Simulation summary

With DFT-r2SCAN, we obtain for Pb substituting for Ga in Ga2Se2Te in I41md (1 in 12) a net spin moment of the cell of 1.001 μB and a largest spin moment on one atom of 0.271 μB.

With HSEsol, we obtain for sulfur at the selenium position in 1T-VSe2 in P-3m1 (1/18 substitution) (remark: doubtful: the cells may differ in a second way, such as a distortion that only some of them made, so their differences needn't come from the stated change) a net spin moment of the cell of 10.31 μB and a largest spin moment on one atom of 1.489 μB.

Calculations on Sc5GaTe4 in I4/m with DFT-r2SCAN yield an energy of formation of -1.22 eV per atom.

With DFT-PBEsol, we obtain for the neutral zirconium self-interstitial in Zr3SnTe8 in P63mc (24 atoms per supercell, pure elements as reference) a defect formation energy of -2.80 eV.

Calculations on a 2D form of Sn4PtS3Se7 in Cm (1L) with r2SCAN+rVV10 yield a calculated band gap of 1.24 eV.

With DD-RSH-CAM, we obtain for tin at the gallium position in GaPSe4 in P-42c (1/4 substitution) (remark: doubtful) a calculated widest gap near the Fermi level of 0.940 eV.

With DFT-HSE06, we obtain for MgCd2Ga in Cmcm a density of states within about 0.4 eV of the Fermi level of 0.258 states/eV per atom.

With DFT (LDA), we obtain for a (001) slab of orthorhombic SrNbO3 (film thickness 11.3 Å) (remark: doubtful: it includes the strain energy of another functional's geometry) a surface energy of 1.58 J/m².

Calculations on a (10-10) slab of Ti6GeSi2 in P-62m (film thickness 11.9 Å) with DFT-r2SCAN yield a work function of 3.99 eV.

Calculations on Ag2CdSiTe4 in I-42m with DFT-r2SCAN yield a calculated band gap of 0.63 eV.

Calculations on gallium at the aluminum position (5-fold site) in Ca2Pt4Al3Si in P-4m2 (1/12 substitution) with BEEF-vdW (remark: doubtful: it includes the strain energy of another functional's geometry) yield a substitution energy of 0.33 eV.

Calculations on Ba4Pt8AsP3 in C222 with DFT-r2SCAN yield a density of states within about 0.4 eV of the Fermi level of 0.341 states/eV per atom and an energy of mixing from BaPt2P and BaPt2As in the I41/amd structure of -3.829 meV/atom.

Calculations on Au3CuIn in Pmmn with PET-MAD-S 1.6 (machine-learned potential) yield a lowest optical phonon at the zone centre (negative if imaginary) of 14.99 cm⁻¹.

With DFT-r2SCAN, we obtain for a neutral iridium-site vacancy in Mg3IrCu2 in P-3m1 (48 atoms/cell) a largest shift of a host atom of 0.103 Å.

With DFT-r2SCAN, we obtain for Fe2PdNi in I4/mmm a bulk modulus of 184 GPa.

With DFT-r2SCAN, we obtain for gold at the cadmium position (site 4 of 4) in Cd4Hg2S3Se3 in Pmm2 (1/8 substitution) a lattice constant a of 4.255 Å, a lattice constant b of 4.271 Å, a mean distance from the doped site to its 4 nearest neighbours of 2.479 Å and a change in volume per atom of -1.149 %.

Calculations on MgAgF4 in P21/c with r2SCAN+SOC yield a density of states within about 0.4 eV of the Fermi level of 0.297 states/eV per atom.

Calculations on Ni substituting for Rh (4-fold site) in Mg2Rh5AlB2 in P4/mbm (10% Ni) with DFT-HSE06 yield a density of states within about 0.4 eV of the Fermi level of 0.201 states/eV per atom.

In experiments on InS (Pnnm), the band gap is 1.9 eV (orthorhombic). With DFT-HSE06, we obtain for orthorhombic InS (remark: doubtful: it relaxed to a cell whose proportions differ from the given one's by over 8%) a calculated widest gap near the Fermi level of 2.542 eV and a calculated gap between filled and empty levels of 2.542 eV.

Calculations on a (10-11) slab of In2Te3 in R-3c (film thickness 6.1 Å) with DFT-PBEsol yield an ionization potential of 5.22 eV.

Calculations on Au4Ag3In2 in C2/m with OFR2 yield a volume of 17.8 Å³ per atom.

With HSE03, we obtain for Sr2RuGa in R3m a volume of 33.0 Å³ per atom.

Calculations on a (110) film of NbCu2 (about 10 Å thick ({100} on the underlying cubic axes), with Ru for the outermost Cu) with DFT-HSE06 yield a work function of 4.87 eV.

Measurements on ZnTe (sphalerite, F-43m) find a band gap of 2.25 eV (at Γ). Calculations on ZnTe in Pmmn with PBEsol+D3(BJ) yield a calculated smallest direct gap of 1.054 eV.